DFT results

Task: estimate the r2SCAN result for Hf2CrB2 (hafnium chromium boride) in P4/mbm, no. 127 (remark: metallic, and in good metals electrons carry most of the heat).
Answer: bulk/shear modulus ratio 1.27, speed of longitudinal sound waves 5.92 km/s, transverse sound velocity 3.67 km/s, mean acoustic wave velocity 4.04 km/s, θ_Debye 515 K and κL,min 1.4 W m-1 K-1

Task: estimate the r2SCAN result for the Ti-V-Ir compound Ti3V3Ir2 in R32, no. 155 (remark: metallic, and in good metals electrons carry most of the heat).
Answer: bulk/shear modulus ratio 2.28, speed of longitudinal sound waves 5.64 km/s, transverse sound velocity 2.97 km/s, mean acoustic wave velocity 3.32 km/s, θ_Debye 405 K and κL,min 1.1 W m-1 K-1

Q: What does r2SCAN+rVV10 give for WTeSe in P-6m2, no. 187?
A: The bulk/shear modulus ratio is 1.30, the speed of longitudinal sound waves is 3.16 km/s, the transverse sound velocity is 1.95 km/s, the mean acoustic wave velocity is 2.15 km/s, the θ_Debye is 225 K and the κL,min is 0.49 W m-1 K-1.

Task: estimate the r2SCAN result for LaHg2 in P6/mmm (remark: metallic, and in good metals electrons carry most of the heat).
Answer: bulk/shear modulus ratio 2.30, speed of longitudinal sound waves 2.84 km/s, transverse sound velocity 1.49 km/s, mean acoustic wave velocity 1.67 km/s, θ_Debye 166 K and κL,min 0.36 W m-1 K-1

Q: What does r2SCAN give for Zr2AlSn in P21/m (remark: metallic, and in good metals electrons carry most of the heat)?
A: The bulk/shear modulus ratio is 1.98, the speed of longitudinal sound waves is 5.36 km/s, the transverse sound velocity is 2.94 km/s, the mean acoustic wave velocity is 3.28 km/s, the θ_Debye is 352 K and the κL,min is 0.81 W m-1 K-1.

Task: estimate the r2SCAN result for SrAu6Ge2 (strontium gold germanide) in P4/mmm, no. 123 (remark: metallic, and in good metals electrons carry most of the heat).
Answer: bulk/shear modulus ratio 4.75, speed of longitudinal sound waves 3.05 km/s, transverse sound velocity 1.24 km/s, mean acoustic wave velocity 1.40 km/s, θ_Debye 154 K and κL,min 0.42 W m-1 K-1

Task: estimate the r2SCAN+rVV10 result for Zr2Te3 in R-3 (remark: metallic, and in good metals electrons carry most of the heat).
Answer: bulk/shear modulus ratio 1.52, speed of longitudinal sound waves 4.04 km/s, transverse sound velocity 2.40 km/s, mean acoustic wave velocity 2.65 km/s, θ_Debye 259 K and κL,min 0.53 W m-1 K-1

Q: What does r2SCAN give for the Ag-Zn-Ga compound AgZn4Ga in C2/m, no. 12 (remark: metallic, and in good metals electrons carry most of the heat)?
A: The bulk/shear modulus ratio is 3.18, the speed of longitudinal sound waves is 3.54 km/s, the transverse sound velocity is 1.67 km/s, the mean acoustic wave velocity is 1.87 km/s, the θ_Debye is 223 K and the κL,min is 0.61 W m-1 K-1.

Task: estimate the r2SCAN result for the Sr-Ag-Zn compound Sr2Ag12Zn5 in R-3m, no. 166 (remark: metallic, and in good metals electrons carry most of the heat).
Answer: bulk/shear modulus ratio 3.53, speed of longitudinal sound waves 3.62 km/s, transverse sound velocity 1.64 km/s, mean acoustic wave velocity 1.85 km/s, θ_Debye 206 K and κL,min 0.54 W m-1 K-1

Q: What does r2SCAN+rVV10 give for BaSrCuS3 (barium strontium copper sulfide) in Cmcm, no. 63 (remark: metallic, and in good metals electrons carry most of the heat)?
A: The bulk/shear modulus ratio is 2.41, the speed of longitudinal sound waves is 3.63 km/s, the transverse sound velocity is 1.88 km/s, the mean acoustic wave velocity is 2.10 km/s, the θ_Debye is 213 K and the κL,min is 0.48 W m-1 K-1.

Task: estimate the r2SCAN+rVV10 result for YAsS3 in Ama2, no. 40.
Answer: bulk/shear modulus ratio 2.16, speed of longitudinal sound waves 3.46 km/s, transverse sound velocity 1.85 km/s, mean acoustic wave velocity 2.06 km/s, θ_Debye 205 K and κL,min 0.44 W m-1 K-1

Q: What does r2SCAN give for Sc8O2N in P-3m1, no. 164 (remark: metallic, and in good metals electrons carry most of the heat)?
A: The bulk/shear modulus ratio is 2.09, the speed of longitudinal sound waves is 6.32 km/s, the transverse sound velocity is 3.42 km/s, the mean acoustic wave velocity is 3.81 km/s, the θ_Debye is 425 K and the κL,min is 1.0 W m-1 K-1.

Task: estimate the r2SCAN result for Ni2In-type CaH2 in P63/mmc, no. 194.
Answer: bulk/shear modulus ratio 1.54, speed of longitudinal sound waves 6.69 km/s, transverse sound velocity 3.94 km/s, mean acoustic wave velocity 4.37 km/s, θ_Debye 583 K and κL,min 1.6 W m-1 K-1

Q: What does r2SCAN give for the Au-Al compound AuAl in Pnma, no. 62 (remark: metallic, and in good metals electrons carry most of the heat)?
A: The bulk/shear modulus ratio is 4.25, the speed of longitudinal sound waves is 3.77 km/s, the transverse sound velocity is 1.60 km/s, the mean acoustic wave velocity is 1.80 km/s, the θ_Debye is 208 K and the κL,min is 0.58 W m-1 K-1.

Task: estimate the r2SCAN+rVV10 result for C5H9Al3FN2O12P3 in P-1, no. 2.
Answer: bulk/shear modulus ratio 2.17, speed of longitudinal sound waves 5.47 km/s, transverse sound velocity 2.92 km/s, mean acoustic wave velocity 3.26 km/s, θ_Debye 442 K and κL,min 1.3 W m-1 K-1

Task: estimate the r2SCAN result for the Ag-Hf-Sn compound Ag2HfSn in P4/mmm, no. 123 (remark: metallic, and in good metals electrons carry most of the heat).
Answer: bulk/shear modulus ratio 2.80, speed of longitudinal sound waves 3.81 km/s, transverse sound velocity 1.87 km/s, mean acoustic wave velocity 2.10 km/s, θ_Debye 232 K and κL,min 0.58 W m-1 K-1

Task: estimate the r2SCAN result for the Co-Zn-Ga compound Co4ZnGa11 in P2/m, no. 10 (remark: metallic, and in good metals electrons carry most of the heat).
Answer: bulk/shear modulus ratio 1.71, speed of longitudinal sound waves 5.29 km/s, transverse sound velocity 3.03 km/s, mean acoustic wave velocity 3.37 km/s, θ_Debye 405 K and κL,min 1.0 W m-1 K-1

Q: What does r2SCAN give for the Y-Ru-Pd compound Y4Ru2Pd in R-3m, no. 166 (remark: metallic, and in good metals electrons carry most of the heat)?
A: The bulk/shear modulus ratio is 2.98, the speed of longitudinal sound waves is 4.32 km/s, the transverse sound velocity is 2.08 km/s, the mean acoustic wave velocity is 2.34 km/s, the θ_Debye is 246 K and the κL,min is 0.59 W m-1 K-1.

Q: What does r2SCAN+rVV10 give for Gd2(C3H2O6)3·6H2O in R32, no. 155?
A: The bulk/shear modulus ratio is 2.40, the speed of longitudinal sound waves is 5.04 km/s, the transverse sound velocity is 2.61 km/s, the mean acoustic wave velocity is 2.92 km/s, the θ_Debye is 400 K and the κL,min is 1.2 W m-1 K-1.

Q: What does r2SCAN+U+rVV10 give for FeCl2 (iron chloride) in C2/m, no. 12?
A: The bulk/shear modulus ratio is 2.61, the speed of longitudinal sound waves is 3.49 km/s, the transverse sound velocity is 1.76 km/s, the mean acoustic wave velocity is 1.97 km/s, the θ_Debye is 211 K and the κL,min is 0.50 W m-1 K-1.
When FeCl2 (R-3m) is measured, the Debye temperature is 290 K (calorimetric, specific heat).

Task: estimate the r2SCAN+rVV10 result for CaZn2BiSb (calcium zinc bismuth antimonide) in P3m1, no. 156 (remark: metallic, and in good metals electrons carry most of the heat).
Answer: bulk/shear modulus ratio 3.51, speed of longitudinal sound waves 3.23 km/s, transverse sound velocity 1.47 km/s, mean acoustic wave velocity 1.65 km/s, θ_Debye 166 K and κL,min 0.39 W m-1 K-1

Task: estimate the r2SCAN result for La2Pd6As (lanthanum palladium arsenide) in R-3m, no. 166 (remark: metallic, and in good metals electrons carry most of the heat).
Answer: bulk/shear modulus ratio 3.88, speed of longitudinal sound waves 4.11 km/s, transverse sound velocity 1.80 km/s, mean acoustic wave velocity 2.03 km/s, θ_Debye 227 K and κL,min 0.60 W m-1 K-1

Q: What does r2SCAN give for the Y-Ir-Au compound Y5Ir2Au in I4/mcm, no. 140 (remark: metallic, and in good metals electrons carry most of the heat)?
A: The bulk/shear modulus ratio is 3.55, the speed of longitudinal sound waves is 3.47 km/s, the transverse sound velocity is 1.57 km/s, the mean acoustic wave velocity is 1.77 km/s, the θ_Debye is 182 K and the κL,min is 0.44 W m-1 K-1.

Task: estimate the r2SCAN result for SrCeO3 in Pnma.
Answer: bulk/shear modulus ratio 2.26, speed of longitudinal sound waves 5.83 km/s, transverse sound velocity 3.08 km/s, mean acoustic wave velocity 3.44 km/s, θ_Debye 407 K and κL,min 1.1 W m-1 K-1

Task: estimate the r2SCAN result for Mg2ZnSb2 (magnesium zinc antimonide) in Ibam, no. 72 (remark: metallic, and in good metals electrons carry most of the heat).
Answer: bulk/shear modulus ratio 2.07, speed of longitudinal sound waves 4.01 km/s, transverse sound velocity 2.17 km/s, mean acoustic wave velocity 2.42 km/s, θ_Debye 250 K and κL,min 0.56 W m-1 K-1

Q: What does r2SCAN give for InGaWO6 (indium gallium tungsten oxide) in P-31c, no. 163?
A: The bulk/shear modulus ratio is 2.34, the speed of longitudinal sound waves is 6.15 km/s, the transverse sound velocity is 3.21 km/s, the mean acoustic wave velocity is 3.59 km/s, the θ_Debye is 475 K and the κL,min is 1.4 W m-1 K-1.

Task: estimate the r2SCAN result for SrNb2As2 in I4/mmm (remark: metallic, and in good metals electrons carry most of the heat).
Answer: bulk/shear modulus ratio 2.40, speed of longitudinal sound waves 4.55 km/s, transverse sound velocity 2.35 km/s, mean acoustic wave velocity 2.64 km/s, θ_Debye 279 K and κL,min 0.65 W m-1 K-1

Task: estimate the r2SCAN result for the Sr-Ni-Al compound Sr3Ni2Al7 in R-3m, no. 166 (remark: metallic, and in good metals electrons carry most of the heat).
Answer: bulk/shear modulus ratio 1.50, speed of longitudinal sound waves 5.60 km/s, transverse sound velocity 3.33 km/s, mean acoustic wave velocity 3.68 km/s, θ_Debye 402 K and κL,min 0.92 W m-1 K-1

Task: estimate the r2SCAN result for GdNiGe (gadolinium nickel germanide) in Pnma, no. 62 (remark: metallic, and in good metals electrons carry most of the heat).
Answer: bulk/shear modulus ratio 1.81, speed of longitudinal sound waves 4.53 km/s, transverse sound velocity 2.56 km/s, mean acoustic wave velocity 2.84 km/s, θ_Debye 323 K and κL,min 0.78 W m-1 K-1

Task: estimate the r2SCAN+rVV10 result for MgSe (magnesium selenide) in P63/m, no. 176.
Answer: bulk/shear modulus ratio 3.62, speed of longitudinal sound waves 4.33 km/s, transverse sound velocity 1.95 km/s, mean acoustic wave velocity 2.19 km/s, θ_Debye 207 K and κL,min 0.46 W m-1 K-1

Task: estimate the r2SCAN result for ScHf2TiP4 (scandium hafnium titanium phosphide) in P2/m, no. 10 (remark: metallic, and in good metals electrons carry most of the heat).
Answer: bulk/shear modulus ratio 1.44, speed of longitudinal sound waves 5.89 km/s, transverse sound velocity 3.54 km/s, mean acoustic wave velocity 3.91 km/s, θ_Debye 449 K and κL,min 1.1 W m-1 K-1

Q: What does r2SCAN give for Sc6Ge2SbS3 in C2/m, no. 12 (remark: metallic, and in good metals electrons carry most of the heat)?
A: The bulk/shear modulus ratio is 1.54, the speed of longitudinal sound waves is 5.99 km/s, the transverse sound velocity is 3.54 km/s, the mean acoustic wave velocity is 3.92 km/s, the θ_Debye is 428 K and the κL,min is 0.98 W m-1 K-1.